Computed values

* HZO (P-4m2), -1% uniaxial strain along [001]: PBE energy relative to the unstrained cell 1.046 meV/atom, uniaxial stress, positive in tension -2.754 GPa
* Al7 As2 P3 Sb2 (R3m), -4.5% biaxial strain in the (0001) plane: SevenNet-0 (machine-learned potential) energy relative to the unstrained cell 38.23 meV/atom, mean in-plane stress, positive in tension -5.718 GPa
* Ba2PbSnO6 (barium lead tin oxide) (P4/mmm), +1% biaxial strain in the (001) plane: r2SCAN energy relative to the unstrained cell 2.349 meV/atom, mean in-plane stress, positive in tension 2.783 GPa
* GaSe, sheet, +0.75% biaxial strain in its plane: PBEsol energy relative to the unstrained cell 0.778 meV/atom, mean in-plane stress, positive in tension 0.679 N/m
* Ti2Nb3CrN6 (P3m1), +2% uniaxial strain along [11-20]: PET-OMat-S (machine-learned potential) energy relative to the unstrained cell 3.308 meV/atom, uniaxial stress, positive in tension 5.186 GPa
* NaLiNb2O6 (sodium lithium niobium oxide) (R3), +1% biaxial strain in the (11-20) plane: PBEsol energy relative to the unstrained cell 1.311 meV/atom, mean in-plane stress, positive in tension 2.012 GPa
* intermetallic Ti3TaNb4Ru8 (P4mm), -0.5% biaxial strain in the (100) plane: PBE (remark: doubtful) energy relative to the unstrained cell 1.186 meV/atom
* Cu2 O10 Se2 Tl1 (C2/m), +3% biaxial strain in the (001) plane: PBEsol (remark: doubtful) energy relative to the unstrained cell 2.346 meV/atom, mean in-plane stress, positive in tension 1.148 GPa
* lutetium tantalate (P2/c), -1.5% uniaxial strain along [100]: MACE-MPA-0 (machine-learned potential) energy relative to the unstrained cell 1.428 meV/atom, uniaxial stress, positive in tension -2.349 GPa
* intermetallic NdFeNi4 (P-6m2), -3.6% uniaxial strain along [0001]: MACE-MPA-0 (machine-learned potential) energy relative to the unstrained cell 11.78 meV/atom, uniaxial stress, positive in tension -7.274 GPa
* bcc molybdenum, +2.4% uniaxial strain along [111]: EAM (force field) energy relative to the unstrained cell 7.707 meV/atom, uniaxial stress, positive in tension 6.441 GPa
* MgCd2ZnO4 (magnesium cadmium zinc oxide) (Cm), -1.5% uniaxial strain along [100]: MACE-MPA-0 (machine-learned potential) energy relative to the unstrained cell 0.835 meV/atom, uniaxial stress, positive in tension -1.215 GPa
* As2 Ga5 P2 Sb1 (I-4m2), +3.6% biaxial strain in the (001) plane: PBEsol energy relative to the unstrained cell 19.00 meV/atom, mean in-plane stress, positive in tension 3.644 GPa
* As2 Nb5 P4 Ta1 (Imm2), +0.5% uniaxial strain along [001]: SevenNet-0 (machine-learned potential) energy relative to the unstrained cell 0.180 meV/atom, uniaxial stress, positive in tension 0.672 GPa
* zinc arsenide (Ia-3), -1% biaxial strain in the (001) plane: PET-OMat-S (machine-learned potential) energy relative to the unstrained cell 0.992 meV/atom, mean in-plane stress, positive in tension -0.757 GPa
* zinc sulphide (P63mc), +0.8% biaxial strain in the (11-20) plane: PET-OMAD-S (machine-learned potential) energy relative to the unstrained cell 1.023 meV/atom, mean in-plane stress, positive in tension 1.071 GPa